Calculated properties

a near-interface O vacancy with added NH, for a-HfO2 on a-InGa3Zn2O8 (z = 0.2 Å into amorphous HfO2, with z = 0 at interface 1) was studied in TASK (remark: one site in one model; shallow levels aren't counted; the passivant doesn't stay bonded at the defect; includes a wider rearrangement of the stack; a more oxidized form may be more stable), where its q(E_F = E_VBM), a-InGa3Zn2O8 equals 6 e.